- a-HfO2 with 6.7 F/nm², reaction Hf(CH3)* + F* + CH4(g) → Hf(CH3)2* + HF(g) at a top Hf atom (originally bonded to 5 F and 1 O), 1.19 nm² cell: rev-vdW-DF2//r2SCAN+rVV10 (remark: not checked against measurements; a state may be metastable; one patch of a glass that a learned potential made; the surface is metastable, as it has a lower form) reaction energy of ligand uptake 2.64 eV
- uncovered (0001) face of ruthenium, Ti atom (bonded to 4 Cl, and to Ru of the surface) of intact adsorbed TiCl4, coverage 0.99 per nm²: RPBE ΔSCF on r2SCAN+rVV10 geometries (remark: its lab check passed, but had no case like this; its calibration, in a metal, may not carry over; less sure for a transition metal in a compound) Ti 2p3/2 core-level binding energy (CLBE, Fermi-level reference, aligned to one measured peak) 454.54 eV
- the reaction MoO2Br2* → MoO2Br* + Br* on Mo(110) precovered with 7.1 NH per nm², 1.12 nm² cell: harmonic transition-state theory on r2SCAN+rVV10//rev-vdW-DF2 (remark: the same calculation in rev-vdW-DF2 missed its lab check on clean surfaces' barriers; the layer has a lower arrangement that the search missed; the layer rearranges into a higher form than its reference, and a lower one may exist; the search may have missed a lower arrangement of the layer; may be too fast, as any rise to the separated fragments isn't counted) log10 of the reactive uptake coefficient at 300 °C, excluding site blocking by the layer 0.0
- β-Si3N4(0001) with 6.0 NH2 and 6.0 NH per nm², band of the bend of CH bonded to two C and Hf (the 5th highest in wavenumber of 5 such; 3 modes per cell) at the reacting site after the step N-H* + HfCp(NMe2)3 → N-Hf(C5H5)(NMe2)2* + HNMe2, 1.5 nm² cell: r2SCAN+rVV10 (remark: such values missed their lab check in r2SCAN+rVV10; the product may have lower forms) intensity-weighted centroid of the harmonic frequencies 816 cm^-1, harmonic frequency with H replaced by D 626 cm^-1
- Si,C-codoped wurtzite Al0.75Sc0.25N with 2.08% of the cation sites occupied by Si and 2.08% of the anion sites by C, stress-free, one quasi-random Al35Sc12SiCN47 cell: DFT-r2SCAN open-circuit LA velocity along c, vL^D 9.36 km/s
- gas-phase dissociative electron attachment e⁻ + Ir(hfac) → Ir⁻ + hfac, hfac: hexafluoroacetylacetonato: PBE0-D3(BJ)//ωB97X-D3(BJ) (remark: not checked against measurements) 0 K thermochemical threshold energy 2.03 eV
- low-cristobalite SiO2 (101) facet terminated by single silanols at 4.9/nm², C atom (bonded to 3 H and C; one of 4 alike) of intact adsorbed Hf(OEt)4, coverage 0.61 per nm²: PBEsol ΔSCF on r2SCAN+rVV10 geometries (remark: its lab check passed, but had no case like this; at best metastable, as a reacted form is lower) C 1s binding energy (referenced to the vacuum level of the adsorbate-free surface, calibrated to one measured line) 290.11 eV
- interstitial O in amorphous InGaZnO4 (cooled at 270 K/ps), at a site where it rests at charge 0 as a peroxide ion, with O bonded to Zn at 2.00 Å, In at 2.07 Å, Ga at 2.30 Å, and O bonded to Ga at 1.95 Å, In at 2.31 Å, In at 2.56 Å: DD-PBE0 (remark: a learned potential made the glass; not checked against measurements, and a related check on crystals missed; a single hole may be bound too weakly; one site in one model) acceptor level (0/-) below Ec 1.13 eV, acceptor ionization energy (0/-) 2.45 eV
- clean (110) facet of W, reaction [C5H14NSi]* + Hf(MeCp)2Me(OMe) → Me* + [C5H14NSi]Hf(MeCp)2(OMe)* (Hf(MeCp)2Me(OMe) = methoxo(methyl)bis(methylcyclopentadienyl)hafnium) at a full inhibitor layer of (dimethylamino)trimethylsilane (bound by SiMe3(NMe2) → SiC5H14N* + ½ H2; 2.0 per nm²), 1.48 nm² cell: rev-vdW-DF2//r2SCAN+rVV10 (remark: not checked against measurements; other bonds change too) reaction energy from the separated reactants to the adsorbed products 0.11 eV
- amorphous In-Ga-Zn oxide (In:Ga:Zn = 3:1:1), In atom (neighbours O at 2.10, 2.12, 2.28 and 2.30 Å; nearest metal Ga at 3.22 Å; 2.1 Å from the defect) with the most spin in its sphere at an O vacancy (charge +1; the missing O was bonded to 4 In; nearest metals In at 2.1 Å, In at 2.2 Å, In at 2.6 Å, In at 2.6 Å and In at 3.7 Å): LAK on r2SCAN geometries (remark: not checked against measurements; a learned potential made the glass; the structure isn't a minimum in HSE06; it may ionize in a larger cell; the isotropic part lacks core polarization; this form is never the stable one in HSE06) ¹¹⁵In hyperfine tensor average (Axx + Ayy + Azz)/3 2439 MHz, principal value of A(¹¹⁵In) with the smallest magnitude 2378 MHz, intermediate-magnitude principal value of the ¹¹⁵In hyperfine tensor 2384 MHz, largest-magnitude principal value of the ¹¹⁵In hyperfine tensor 2554 MHz
- Ir [#225], densely packed step exposing a triangular microfacet (step B) on the (111) facet, unreconstructed, one layer high, from the vicinal (221) surface with terraces 7.8 Å wide: DFT-PBEsol (remark: the same calculation in r2SCAN+rVV10 missed its lab check) E_step per period along the step 662 meV, step energy per unit length 244.1 meV/Å
- sapphire (Al2O3), Co_{Al}, neutral, 1e20 defects/cm³, averaged over directions: r2SCAN + T-matrix and Boltzmann transport (remark: this method missed its lab check) lattice thermal conductivity at 300 K with defect scattering from the mass difference only 36.0 W/(m K), phonon thermal conductivity at 300 K with defect-induced force-constant changes but no mass difference 38.3 W/(m K)